Simulation summary

With PBE+D3(BJ), we obtain for ordered Ga$_{0.625}$Al$_{0.375}$Se (space group #156) ((0001) in-plane biaxial strain of +1%) a lattice constant a of 3.798 Å, a lattice constant c of 31.87 Å, a density of 4.427 g/cm³, a mean distance to the nearest neighbour of 2.478 Å, a shortest distance from Ga to its first shell of neighbours of 2.452 Å and a longest distance from Ga to its first shell of neighbours of 2.496 Å. With PBE+D3(BJ), we obtain for ordered SnSe$_{1.25}$Te$_{0.75}$ (space group #8) (at the lattice parameters of W$_{4}$Se$_{5}$Te$_{3}$) a density of states within about 0.4 eV of the Fermi level of 0.528 states/eV per atom.